First-principles data

* NiSn$_2$P$_3$ (space group #8): r2SCAN meta-GGA cell volume per atom 21.7 Å^3/atom
* La2Li3AlPb4 (space group P-4m2): PET-OMat-S (machine-learned potential) cell volume per atom 24.9 Å^3/atom
* In$_3$AlGaP$_2$As$_3$ (space group #6): PET-OMAD-S (machine-learned potential) cell volume per atom 24.9 Å^3/atom
* ZrTaSTe$_3$ (space group #156): HSE06+D3(BJ) cell volume per atom 24.1 Å^3/atom